DFT results

## Al6Re(110) slab (Cmcm), Al termination above 2 Al
DFT-r2SCAN results
electron work function: 3.82 eV

## monoclinic HfO2, pair made of substitutional indium on the hafnium site and substitutional sulfur on the oxygen site
DFT-HSE06 results
remark: In_Hf–S_O(+7) may not be converged; a level of In_Hf–S_O may be missing
net spin moment at charge +7: 0 Bohr magnetons

## ScAuAl4Ge2 (R-3m), (0001) surface, ending in Al over Ge
DFT-r2SCAN results
electron work function: 4.00 eV

## BN (F-43m), pair made of substitutional sulfur on the nitrogen site and hydrogen at an interstitial site
DFT-HSE06 results
remark: S_N–H_i(+2) is lower with its parts further apart; shallow levels aren't counted
most positive stable charge state: 2 e

## CdHgMg2S4 (I-42m), substitutional lithium on the mercury site, at the allowed chemical potentials that minimize its formation energy
r2SCAN with HSE06 band edges results
defect formation energy with EF halfway between the VBM and CBM: 0.39 eV

## Cl3CsNi(10-10) slab (P63/mmc), Cs termination above Cl
r2SCAN+U+rVV10 results
change in distance of the outermost Cs atoms from the slab midplane on relaxation: -0.18 angstrom

## IrMnO6Sr(0001) slab (P312), half a plane of Sr termination above 3 O, from the bulk band edges
r2SCAN+U results
EA: 2.82 eV

## Y5Ni2Bi (I4/mcm), (101) surface, ending in Y over Y and Ni
DFT-r2SCAN results
electron work function: 2.64 eV

## BaAg2GeS4 (I-42m), neutral S vacancy, S-rich
DFT-r2SCAN results
formation energy before relaxation: 2.88 eV
Δμ_tot: 0.0 Bohr magnetons

## Sr2Au3Si (Pmm2), (010) surface, ending in SrAu2 over SrAuSi
DFT-r2SCAN results
electron work function: 3.24 eV

## Ge2LaPd2(101) slab (I4/mmm), half a plane of La termination above Pd
DFT-r2SCAN results
isotropic surface stress f (tensile positive): 0.9 N/m

## Ba2O5Y2 (C2/m), native yttrium interstitial, at the allowed chemical potentials that minimize its formation energy
r2SCAN with HSE06 band edges results
remark: further charges may be stable
defect formation energy with EF halfway between the VBM and CBM: -0.26 eV